Simulation summary

NiPt (space group R-3m); r²SCAN; shear modulus μ: 104 GPa; modulus of elasticity: 269 GPa; Poisson coefficient: 0.30; ρ: 15.7 g/cm^3; B: 221 GPa; universal anisotropy index A^U: 0.52
C14H15NO2S2 (space group P2_1); r²SCAN+rVV10; E_hull: 241 meV per atom; E_coh: 4.77 eV atom⁻¹; ρ: 1.42 g/cm^3